Simulation summary

| Crystal | Case | Method | Remark | Harmonic normal-mode frequency [cm⁻¹] |
|---|---|---|---|---|
| (101) surface of α-cristobalite SiO2 with 4.9 Q³ silanols/nm² | band of the O-H stretch of OH bonded to Hf (the 3rd highest in wavenumber of 3 such; one mode per cell) at the reacting site before the step Hf-O-H* + SiCl4 → Hf-O-SiCl3* + HCl (earlier: HfCl4 binds at O-H and loses Cl as HCl, then H2O replaces the grafted group's Cl with OH, releasing HCl (three times)), supercell cross-section 1.6 nm² | DFT-PBEsol | such values missed their lab check in r2SCAN+rVV10 | 3709 |